Formula	Method	Remark	Segregation energy relative to the most stable site in bulk W (negative = favourable) [eV]
diffusion of nickel along the Σ3 (111)[1-10] symmetrical tilt grain boundary in body-centered cubic tungsten	GGA-PBEsol	the same calculation in r2SCAN missed its lab check	-1.86